Simulation summary

We ran r2SCAN+rVV10 on the TlF(100) (Pbcm)/GeSb2Te4(0001) (R-3m) interface and found that its W_sep is 0.292 J m-2, its minimum atom–atom distance between film and substrate is 3.78 Å and its interface dipole barrier is 0.0185 eV.

When the CoAl(111) (Pm-3m)/PrH2(111) (Fm-3m) interface is calculated with r2SCAN+rVV10, the W_sep is 3.55 J m-2, the minimum atom–atom distance between film and substrate is 1.56 Å and the contact potential Vc is 1.61 eV.

We ran r2SCAN+rVV10 on Fm-3m Xe(111) on I41/amd ThSiO4(100) and found that its W_sep is 0.248 J m-2, its minimum atom–atom distance between film and substrate is 3.43 Å and its interface dipole barrier is -0.233 eV.

When the Na(111) (Im-3m)/SrSn(010) (Cmcm) interface is calculated with r2SCAN+rVV10, the W_sep is 0.516 J m-2, the minimum atom–atom distance between film and substrate is 3.19 Å and the contact potential Vc is 0.521 eV.

When the VB(010) (Cmcm)/SrN2O6(100) (Pa-3) interface is calculated with r2SCAN+rVV10 (remark: this method failed a lab check: work of separation), the W_sep is 3.93 J m-2.

We ran r2SCAN+rVV10 on the MnTiO3(01-12) (R-3)/Ge2ON2(100) (Cmc2_1) interface, fit 2 and found that its W_sep is 2.66 J m-2, its minimum atom–atom distance between film and substrate is 1.78 Å and its interface dipole barrier is -3.55 eV.

We ran r2SCAN+rVV10 on Cr(110)/YOF(0001) (remark: this method failed a lab check: a work of adhesion's change between two substrates) and found that its W_sep is 0.650 J m-2, its interfacial work of adhesion (bounded above by 2γ of the metal) is 0.655 J m-2 and its equilibrium contact angle is 142 °.

When the AgBr(100) (Fm-3m)/SrSnO3(010) (Pnma) interface is calculated with r2SCAN+rVV10, the W_sep is 1.14 J m-2, the minimum atom–atom distance between film and substrate is 2.36 Å and the interface dipole barrier is 0.476 eV.

We ran r2SCAN+rVV10 on the AgScO2(0001) (R-3m)/CeO2(111) (Fm-3m) interface and found that its W_sep is 0.888 J m-2, its minimum atom–atom distance between film and substrate is 2.02 Å and its interface dipole barrier is -0.335 eV.

We ran r2SCAN+rVV10 on I4/mmm TiAl3(001) on R-3m CuGaO2(01-12) (remark: this method failed a lab check: work of separation) and found that its W_sep is 2.06 J m-2.

We ran r2SCAN+rVV10 on the C(0001) (P6_3/mmc)/Rb2S(111) (Fm-3m) interface (remark: this method failed a lab check: work of separation) and found that its W_sep is 0.243 J m-2.

When the NbAs(101) (I4_1md)/RbSmS2(10-14) (R-3m) interface, fit 3 is calculated with r2SCAN+rVV10 (remark: this method failed a lab check: work of separation), the W_sep is 0.814 J m-2.

When the Ag2BaSnSe4(100) (I222)/AgCuS(110) (Cmcm) interface is calculated with r2SCAN+rVV10, the W_sep is 0.753 J m-2, the minimum atom–atom distance between film and substrate is 2.39 Å and the interface dipole barrier is -0.320 eV.

We ran r2SCAN+rVV10 on the FeSe2(101) (Pnnm)/RbMnF3(100) (Pm-3m) interface and found that its W_sep is 0.655 J m-2, its minimum atom–atom distance between film and substrate is 2.65 Å and its interface dipole barrier is -0.221 eV.

When the HfS2(0001) (P-3m1)/Si3N4(10-10) (P31c) interface is calculated with r2SCAN+rVV10, the W_sep is 0.556 J m-2, the minimum atom–atom distance between film and substrate is 2.29 Å and the interface dipole barrier is -0.686 eV.

When P-3m1 PtSe2(0001) on I4/mcm W5Si3(110) is calculated with r2SCAN+rVV10, the W_sep is 1.73 J m-2, the minimum atom–atom distance between film and substrate is 2.56 Å and the contact potential Vc is 0.247 eV.

We ran r2SCAN+rVV10 on CuZn(110) on MoN-ended MoN(11−20) (δ-MoN structure) and found that its W_sep is 2.54 J m-2, its interfacial work of adhesion (bounded above by 2γ of the metal) is 2.54 J m-2, its equilibrium contact angle is 54.9 ° and its equilibrium interface separation deq is 2.16 Å.

When R-3m Sb2Te2Se(0001) on F-43m GaAs(111)B is calculated with r2SCAN+rVV10, the W_sep is 0.343 J m-2, the minimum atom–atom distance between film and substrate is 2.67 Å and the interface dipole barrier is -0.774 eV.

When the BaSiF6(10-10) (R-3m)/NaF(100) (Fm-3m) interface is calculated with r2SCAN+rVV10, the W_sep is 0.335 J m-2, the minimum atom–atom distance between film and substrate is 2.19 Å and the interface dipole barrier is 0.747 eV.

When the Nb(100) (Im-3m)/Ca3Ti2O7(100) (Cmc2_1) interface is calculated with r2SCAN+rVV10 (remark: this method failed a lab check: work of separation), the W_sep is 1.86 J m-2.

When the V(110) (Im-3m)/LiPb(01-12) (R-3m) interface is calculated with r2SCAN+rVV10, the W_sep is 2.35 J m-2, the minimum atom–atom distance between film and substrate is 2.83 Å and the contact potential Vc is 0.972 eV.

When Fm-3m Co2FeSi(111) on Fm-3m Rb2PbCl6(111) is calculated with r2SCAN+rVV10 (remark: this method failed a lab check: work of separation), the W_sep is 2.50 J m-2.

When Pmn21 Cu2HgSiS4(110) on R-3m RbTbS2(10-11) is calculated with r2SCAN+rVV10, the W_sep is 0.502 J m-2, the minimum atom–atom distance between film and substrate is 2.27 Å and the interface dipole barrier is 1.24 eV.

We ran r2SCAN+rVV10 on the Ar(100) (Fm-3m)/Si(110) (Fd-3m) interface, fit 3 and found that its W_sep is 0.108 J m-2, its minimum atom–atom distance between film and substrate is 3.96 Å and its interface dipole barrier is -0.126 eV.

We ran r2SCAN+rVV10 on the LiNbO2(0001) (P6_3/mmc)/MgF2(100) (P4_2/mnm) interface and found that its W_sep is 0.365 J m-2, its minimum atom–atom distance between film and substrate is 1.93 Å and its interface dipole barrier is -1.13 eV.

We ran r2SCAN+rVV10 on the TbN(100) (Fm-3m)/KF(100) (Fm-3m) interface and found that its W_sep is 0.348 J m-2, its minimum atom–atom distance between film and substrate is 2.50 Å and its interface dipole barrier is 1.87 eV.

We ran r2SCAN+rVV10 on the Ca4Bi2O(001) (I4/mmm)/Sr4As2O(001) (I4/mmm) interface, fit 2 and found that its W_sep is 0.493 J m-2, its minimum atom–atom distance between film and substrate is 2.93 Å and its interface dipole barrier is 0.841 eV.

We ran r2SCAN+rVV10 on P4/mbm YB4(001) on R-3m AgScO2(01-12) (remark: this method failed a lab check: work of separation) and found that its W_sep is 2.63 J m-2.

When the Zn2SnO4(101) (Imma) [spinel (111)]/ZnO(10-10) (P6_3mc) interface is calculated with r2SCAN+rVV10, the W_sep is 1.85 J m-2, the minimum atom–atom distance between film and substrate is 1.86 Å and the interface dipole barrier is 0.197 eV.

When the Ba5Nb4O15(0001) (P-3m1)/Ba2MgWO6(111) (Fm-3m) interface is calculated with r2SCAN+rVV10, the W_sep is 1.90 J m-2, the minimum atom–atom distance between film and substrate is 2.18 Å and the interface dipole barrier is -0.356 eV.

When the LaRh2(100) (Fd-3m)/As2Te3(001) (C2/m) interface is calculated with r2SCAN+rVV10 (remark: this method failed a lab check: work of separation), the W_sep is 2.87 J m-2.

We ran r2SCAN+rVV10 on Pmmn Cu3Al(100) on I4/mcm TiSb2(101) and found that its W_sep is 1.90 J m-2, its minimum atom–atom distance between film and substrate is 2.44 Å and its contact potential Vc is 0.640 eV.